Computed values

crystal  space group  system  method  remark  result
the reaction CH3OH* → CH3* + OH* on Mo(110) precovered with 1.7 C6H6 per nm²  -  1.75 nm² cell  RPBE//rev-vdW-DF2  the program warned about an electronic state; the clean surface's cell may differ in width  E<sub>TS</sub>(covered) − E<sub>TS</sub>(clean), both relative to the gas phase 0.01 eV
bare TiN(100)  -  ordered monolayer of the carboxylic acid C7H5F9O2 (R-COOH → RCOO* + ½ H2, R = 1H,1H,2H,2H-perfluorohexyl), 3.74 molecules per nm², 2 per cell  optB88-vdW on rev-vdW-DF2 geometries  not checked against measurements  monolayer formation energy per molecule from the uncoated substrate and the vapor (negative values favorable) -3.05 eV
zircon-type ZrSiO<sub>4</sub>  -  platinum substitutional on silicon (PtSi), using elemental reference phases for the atomic chemical potentials  rev-vdW-DF2 with HSE06 band edges  not checked against measurements  energy of defect formation with the Fermi level at the gap centre 10.67 eV; ground-state defect charge for E<sub>F</sub> − E<sub>V</sub> = E<sub>g</sub>/2 -1 e
amorphous Ga-Zn oxide (Ga:Zn = 5:1)  -  O atom (bonded to 3 Ga; 3.74 Å from the defect) at interstitial H (charge -1; as a hydroxyl; nearest metals Zn at 2.5 Å, Ga at 2.5 Å, Ga at 2.5 Å, Ga at 2.6 Å and Ga at 2.8 Å)  r2SCAN  not checked against measurements; a learned potential made the glass; metals trap two of the electrons; includes a lasting rearrangement of the glass; without the cell's charged background, about 0.2 eV higher per unit of positive charge; with the core hole its sign may differ  O 1s BE shift (initial state only) vs. mean O BE of the defect-free film 0.11 eV; initial-state O 1s core-level binding energy shift relative to the same atom in the defect-free structure 0.04 eV
gas-phase dissociative ionization e⁻ + CrCp(CO)(NO) → CrCp(CO) + NO⁺ + 2 e⁻  -  -  ωB97M-V//ωB97X-D3(BJ)  not checked against measurements; spin-contaminated  thermochemical threshold at 0 K 11.11 eV
the aqueous oxidation of the Si-H bond of Si(OH)3-H by H2O2 with F⁻  -  3 further explicit waters, etchant at 1 mol/L, its parts already together, multistep oxidation  ωB97M-V/C-PCM//B3LYP-D4  this method missed its lab check; the change with temperature is unreliable; probably too high, as this functional overestimates saddles with a long O-O bond  base-10 logarithm of the per-bond Eyring rate in s⁻¹ at 80 °C and a pre-associated etchant concentration of 1 mol L⁻¹ -2.4
cubic rhodium metal  Fm-3m  random distribution of As on the Rh sublattice, c = 2.9/100 per lattice site  r²SCAN on PBEsol geometries  -  electronic density of states at the Fermi energy, N(E<sub>F</sub>) 1.2 states/(eV atom)
single Bi atom inserted into an amorphous SiN:H network with 20 at.% H  -  q = 0 e, averaged over the simulation cells  r²SCAN+rVV10 on r²SCAN geometries  not checked against measurements; the glass is a bond-switching model; a lower path may be missing; charge or spin leaves the guest in some cells; an electronic state is unsure  effective migration barrier over 10 Å, measured from the lowest site 4.28 eV
C on Si's site with added F near the interface of SiO2 on the polar faces of 4H-SiC  -  3.2 Å into the 4H-SiC from interface 1, the Si face, (0001), of 4H-SiC against SiO2  HSE06  one site in one model  total spin moment in charge state +2 1 Bohr magnetons; maximum on-site spin moment from Hirshfeld partitioning, on C, charge state +2 0.51 Bohr magnetons
amorphous InGaZnO<sub>4</sub>  -  O atom (bonded to 2 In and 2 Zn; 2.49 Å from the defect) at an O vacancy holding one H (charge -1; as H on metal; the missing O was bonded to 1 In and 2 Ga; nearest metals Ga at 1.7 Å, Ga at 1.8 Å, In at 2.4 Å, Zn at 2.8 Å and Zn at 3.2 Å)  HSE06 on r²SCAN geometries  such values missed their lab check; a learned potential made the glass; metals trap two of the electrons, and in HSE06 such forms are almost never as stable as charge +1  oxygen-17 quadrupolar coupling C_Q 1.97 MHz
pristine CoSi<sub>2</sub>(111) terminated by a complete Si–Co–Si triple layer  -  Cl atom (bonded to Ta; Cl-Ta 2.36 Å) of intact adsorbed TaCl5, surface coverage 0.91 nm⁻²  r²SCAN ΔSCF on r²SCAN+rVV10 geometries  not checked against measurements; at best metastable, as a reacted form is lower; a charge-transfer final state, so the main line may lie higher  ΔE<sub>B</sub>(Cl 2p3/2) + Φ(adsorbate-free surface), relative to the average over 5 Cl bonded to Ta in gaseous TaCl<sub>5</sub> -2.95 eV; final-state (screening) part of the Cl 2p3/2 shift (relative to Cl bonded to Ta in gaseous TaCl5, a mean over 5 such atoms, after adding the adsorbate-free surface's work function) -2.03 eV
α-quartz silicon dioxide  P3<sub>2</sub>21  aluminum–gallium defect pair (AlSi–GaSi), charge -1, spin 1/2, about C1 symmetry, nucleus: O with 1 Si at 1.58 Å and 1 Al at 1.70 Å, 2.71 Å from the atom with the most spin  HSE06  -  ¹⁷O isotropic hyperfine coupling constant -1.24 MHz; anisotropic ¹⁷O hyperfine coupling constant b (A∥ = a + 2b) -4.45 MHz; oxygen-17 quadrupole coupling constant (QCC) -3.61 MHz; η<sub>EFG</sub> 0.29; Voronoi atomic spin population ρ 0.023 electrons; net p-electron spin within the atom's projector augmented-wave sphere 0.021 electrons
additional N atom in a-Ta<sub>50</sub>N<sub>32</sub>O<sub>18</sub>  -  in one simulation cell, at the highest saddle point of the most favorable long-range diffusion path, 2.01, 2.02 and 2.10 Å from neighboring Ta atoms, excluding zero-point energy  PBEsol on rescaled r²SCAN geometries  not checked against measurements; a cell of the glass isn't fully settled; the settled glass's own saddles weren't calculated, which makes the barrier unsure; a most stable site has a host atom moved to another place, and a lower one may have been missed; exchange with the host's own atoms wasn't searched, and may be easier; for H in metallic glasses such barriers are mostly above the measured ones; a learned potential made the glass  diffusion activation energy 2.39 eV
zinc-blende SiGe  F-43m  Sn on Ge's site next to a vacancy of Si, an ordered alloy, in its lowest form at each charge  HSE06  the spin is unsure; not checked against measurements  minimum principal component of the elastic dipole tensor for q = 0 (positive = expansive) -15.9 eV; intermediate eigenvalue of the elastic dipole tensor in charge state 0 (positive for lattice expansion) 0.0 eV; largest eigenvalue of the defect force-dipole tensor at charge 0 (positive when the defect expands the lattice) 0.0 eV
diamond (carbon)  -  substitutional nickel (NiC), charge 0, spin 1, about C3v symmetry, nucleus: C with 4 C at 1.54 to 1.56 Å, 2.94 Å from the atom with the most spin, mean of 3 alike  HSE06  -  ¹³C Fermi contact term a 4.04 MHz; dipolar part of the ¹³C hyperfine interaction, (A∥ − A<sub>iso</sub>)/2 -0.50 MHz; Voronoi atomic spin population ρ 0.011 electrons; PAW-sphere s spin population of the atom 0.001 electrons; net p-electron spin within the atom's projector augmented-wave sphere 0.007 electrons
Ge(100)-(2×1) with each dimer capped by two Cl, one per atom, plus 1.6 adsorbed O per nm²  -  removal of one surface atom as GeCl(g), surface area of 1.28 nm² per cell  r²SCAN+rVV10  not checked against measurements; a rebuilt layer, which a real surface needn't reach; an upper bound  lowest-energy removal cost among the sites examined, any ligands taken off the surface 4.48 eV
C diffusion along the symmetric tilt grain boundary of hcp Ru with boundary plane (10-13) and tilt axis [1-210]  -  -  PBEsol  the same calculation in r2SCAN missed its lab check  E<sub>seg</sub> relative to the most stable bulk Ru site (negative = bound) -1.43 eV
interstitial F at the coincidence interface of Al-terminated θ-CuAl2(001) with Ti(0001)  -  areal solute density 1/1.08 nm⁻², commensurate 3:15 surface cells, θ = 15°, ε(Ti) = 0.1%, -3.6%  r2SCAN  this method missed its lab check; an idealized interface, with no sites tried inside the Ti; the partner has distorted; may depend strongly on the coverage; the host has moments that may be an artifact; the interface was relaxed in a higher electronic state; the conductor would break within itself first; the fracture surfaces are metastable  change in ideal work of separation per segregant atom, Rice-Wang thermodynamic model, segregant on the CuAl<sub>2</sub> fracture surface (negative if embrittling) -1.10 eV; shift in the work of separation per unit interface area due to segregation, for cleavage leaving the solute on CuAl<sub>2</sub> -0.16 J/m²
intermediate in the aqueous cleavage of the Si-O bond of Si(CH3)(OH)2-OSiH3 (a cluster model of a low-k organosilicate) by water  -  4 further explicit waters, in pure water, associative path; at this point: adduct  B3LYP-D4/C-PCM  -  length of the Si–O bond to the leaving group 1.817 angstrom
a-InGaO (In:Ga = 2:1)  -  In atom (bonded to 5 O at 2.06 to 2.17 Å), non-defective cell, melt-quench realization 6  LAK on r²SCAN geometries  such values missed their lab check, which had only other elements; a learned potential made the glass  ¹¹⁵In quadrupole coupling C_Q (eQV_zz/h) -265 MHz
a-InZnO (In:Zn = 5:1)  -  O atom (bonded to 2 In and 1 Zn; to 3 In and 1 Zn without the defect; 1.68 Å from the defect) at interstitial H (charge -1; as a hydroxyl; nearest metals Zn at 2.4 Å, In at 2.6 Å, In at 2.9 Å, In at 3.0 Å and In at 3.0 Å)  r2SCAN  such values missed their lab check; a learned potential made the glass; the structure isn't a minimum in HSE06; it may ionize in a larger cell; metals trap two of the electrons, and in HSE06 such forms are almost never as stable as charge +1; includes a lasting rearrangement of the glass  oxygen-17 quadrupolar coupling C_Q -2.88 MHz; quadrupolar asymmetry 0.73
V_Si(H)_2 complex in the near-interface region of Si<sub>3</sub>N<sub>4</sub> on Si(001)  -  1.2 Å on the silicon side of interface no. 1  r2SCAN  one site in one model; the defect moves or rebonds away from this site; includes a wider rearrangement of the stack; not checked against measurements  E<sub>B</sub> (positive = exothermic binding) from 2 atomic H, same charge +1 on both sides of the reaction 6.82 eV
β-ZrF4(100) with one added ZrF4 unit  -  ligand transfer F* + Si(CH3)4 → CH3* + SiF(CH3)3, which hands CH3 to the added Zr atom (originally bonded to 6 F), 1.54 nm² cell  r²SCAN+rVV10  -  TS Bader partial charge on the reacting Zr atom 2.77 e; TS Bader partial charge on the reacting F atom -0.80 e; TS Bader partial charge on the reacting Si atom 2.88 e; TS Bader partial charge on the reacting C atom -0.57 e
a Si dangling bond (backed by two Si and one O) near the interface of Al2O3 on Si(001)  -  0.6 Å into the Si from interface 2, the lower (001) face of Si against Al2O3, total charge 0, reaction: Si-H + H′2 → Si-H′ + HH′  r²SCAN+rVV10  one path at one site in one model; the same calculation in HSE06 missed its lab check  energy of the reaction's starting structure, taking the isolated uncharged passivated site plus H<sub>2</sub> in vacuum as zero 0.08 eV; E<sub>TS</sub> − [E(neutral passivated site) + E(H<sub>2</sub>, gas)] 2.04 eV; E<sub>final</sub> − [E(isolated neutral passivated site) + E(H<sub>2</sub>, gas)] 0.07 eV
hydroxylated α-Al2O3(0001), with 15.3 bridging OH per nm²  -  reaction O-H* + Si(NCO)4 → O-Si(NCO)3* + HNCO (first ligand exchange), 1.37 nm² cell  rev-vdW-DF2//r²SCAN+rVV10  r2SCAN+rVV10 missed its lab check on barriers  forward barrier from the adsorbed state 0.72 eV; transition-state energy relative to the separated reactants -0.11 eV; E(TS) − E(adsorbed products) 1.08 eV; effective barrier with desorption included (largest climb from any state to a later one along the reaction path) 0.72 eV
amorphous Si<sub>3</sub>N<sub>4</sub> surface with F and NH densities of 4.3 and 4.3 nm⁻², respectively  -  surface Si atom (bonded to F and 3 N; 1.7 Å below the adsorbate-free surface's top heavy atom) beside adsorbed atomic O, surface coverage 0.86 nm⁻²  PBEsol ΔSCF on r²SCAN+rVV10 geometries  its lab check passed, but had no case like this; one small patch, and a learned potential made the glass; the surface is metastable, as it has a lower form; a bond of the surface opens  BE(Si 2p3/2) relative to E<sub>vac</sub> of the surface prior to adsorption (single-line experimental calibration) 107.36 eV; Si 2p3/2 BE shift from the substrate signal 0.50 eV
the aqueous cleavage of the Si-O bond of Si(OH)3-OC2H5 (a cluster model of deposited SiO2) by H3PO4  -  3 further explicit waters, etchant at 1 mol/L, associative path  r²SCAN-D4/SMD//B3LYP-D4  this method missed its lab check; the change with temperature is unreliable  base-10 logarithm of the per-bond Eyring rate in s⁻¹ at 80 °C and an etchant concentration of 1 mol L⁻¹ 3.5; base-10 logarithm of the per-bond Eyring rate in s⁻¹ at 160 °C and an etchant concentration of 1 mol L⁻¹ 3.1
InAl3P4  P-43m  Cd on Al's site, an ordered alloy  r2SCAN  -  d<sub>min</sub>(Cd–P), q = 0 2.51 angstrom; magnitude of the Cd displacement from its lattice site for defect charge 0 0.11 angstrom; d<sub>min</sub>(Cd–P), q = -1 2.54 angstrom; magnitude of the Cd displacement from its lattice site for defect charge -1 0.01 angstrom
Ni at the Rh(111)/TiN(111) coincidence interface with N-terminated TiN  -  1 solute per 1.00 nm², 16:13 surface unit cell match, twist angle 13.9°, TiN strain -0.4% and -0.4%  PBEsol  the same calculation in r2SCAN missed its lab check; an idealized interface, with no sites tried inside the TiN  Rice-Wang change in work of separation per solute atom, solute on the Rh fracture surface (negative if embrittling) 0.32 eV
gas-phase dissociative electron attachment e⁻ + SnCl3(hfac) → SnCl2(hfac) + Cl⁻  -  hfac: hexafluoroacetylacetonato  r²SCAN-D4//ωB97X-D3(BJ)  not checked against measurements  thermochemical threshold at 0 K -0.24 eV
clean m-HfO<sub>2</sub>(001)  -  surface O atom (bonded to H and 2 Hf; level with the adsorbate-free surface's top heavy atom) beside reacted hexafluoroacetylacetone (enol) (split into C5HF6O2 (on Hf and O) and H (on O)), surface coverage 0.95 nm⁻²  PBEsol ΔSCF on r²SCAN+rVV10 geometries  its lab check passed, but had no case like this; the surface is metastable, as it has a lower form; other products may be lower  BE(O 1s) relative to E<sub>vac</sub> of the surface prior to adsorption (single-line experimental calibration) 537.66 eV; O 1s BE shift from the substrate signal 1.48 eV
uncovered Cu(111) surface  -  reaction MoOCl4 → MoOCl3* + Cl* (dissociative adsorption), A = 0.88 nm² per surface cell  rev-vdW-DF2//r²SCAN+rVV10  r2SCAN+rVV10 missed its lab check on barriers; a higher saddle may lie on the way; the saddle covers only a later part of the step; the saddle covers only part of the step  reverse barrier 0.05 eV